First-principles data

* OsHfSi [P$\bar{6}$2m]: DFT (r2SCAN) interband ε$_{2}$ at 3 eV 20, interband ε$_{2}$ at 5 eV 9.9
* C25H32N2O7 [P1]: r2SCAN+rVV10 density-of-states mass of conduction electrons 17 m_0, effective density of states in the conduction band at room temperature 1.8e+21 cm^-3, energy separation to the next conduction band 0.17 eV, m$_{h}$* (DOS) 17 m_0, VB effective density of states at room temperature 1.8e+21 cm^-3, VB1–VB2 splitting 0.11 eV
* Mo$_{5}$W [C2/m]: DFT (r2SCAN) real part of the relative permittivity at 633 nm 3.8, imaginary part of the dielectric constant at a wavelength of 633 nm 31
* Mg3In3Sn2 [Pmmm]: DFT (r2SCAN) electronic density of states N(E$_{F}$) with SO coupling 0.39 per eV per atom
* PtNi$_{2}$CoSc$_{4}$ [R$\bar{3}$m]: DFT (r2SCAN) largest on-site spin moment (sphere-integrated) 1.42 Bohr magnetons
* RhLa$_{2}$P [Amm2]: DFT (r2SCAN) mean Bader effective charge Q$_{B}$ of La 1.43 e, mean Bader effective charge Q$_{B}$ of Rh -1.30 e, mean Bader effective charge Q$_{B}$ of P -1.57 e
* NiPSe$_{3}$ [R$\bar{3}$]: r2SCAN+rVV10 net magnetization 0.0 μ_B/atom
* Sr2Rh4GeAs3 [P-4m2]: DFT (r2SCAN) mean Bader effective charge Q$_{B}$ of Sr 1.39 e, mean Bader effective charge Q$_{B}$ of Rh -0.51 e, mean Bader effective charge Q$_{B}$ of Ge 0.17 e, mean Bader effective charge Q$_{B}$ of As -0.31 e
* La2Rh4SnGe3 [P-4m2]: DFT (r2SCAN) real part of the relative permittivity at 633 nm -0.98, imaginary part of the dielectric constant at a wavelength of 633 nm 15
* Pt$_{3}$Rh$_{5}$ [Cmmm]: DFT (r2SCAN) Rh 4d projected DOS at the Fermi level (states/eV per Rh atom) 1.64, Pt 5d projected DOS at the Fermi level (states/eV per Pt atom) 1.14
* HfV3O9 [Cc]: r2SCAN+U Hf 5d PDOS per atom integrated over occupied states 1.6, Hf 5d-band center vs. VBM (occupied states) -5.22 eV, V 3d PDOS per atom integrated over occupied states 2.9, V 3d-band center vs. VBM (occupied states) -5.18 eV, O 2p PDOS per atom integrated over occupied states 4.8, O 2p-band center vs. VBM (occupied states) -4.35 eV
* Sn$_{3}$MnV$_{12}$ [Pmmm]: DFT (r2SCAN) Mn-site μ$_{spin}$ magnitude (incl. SOC) 2.51 Bohr magnetons
* CeCs$_{2}$S$_{2}$Cl$_{2}$ [I4/mmm]: r2SCAN+rVV10 shifted to the HSE06 gap refractive index at 589 nm (E ⊥ c) 2.23, n$_{c}$(589 nm) 1.90
* Pd2AuSb [P4/mmm]: DFT (r2SCAN) density of electronic states at ε$_{F}$ 0.36 per eV per atom
* ordered Cs$_{0.5}$Rb$_{0.5}$Au [Amm2]: DFT (r2SCAN) effective mass of holes in the c direction 0.28 m_0, hole eff. mass (a direction) 0.47 m_0, m$_{h}$* along b 0.48 m_0
* Y$_{2}$BaF$_{8}$ [C2/m]: DFT (r2SCAN) K/G 2.37, longitudinal sound velocity 5.27 km s⁻¹, shear wave velocity 2.74 km s⁻¹, average acoustic velocity 3.06 km s⁻¹, Θ$_{D}$ 378 K, minimal lattice thermal conductivity (k$_{min}$) 1.0 W/m-K [experiment: Debye temperature = 389 K (calorimetric, from 1.5-25 K data, specific heat)]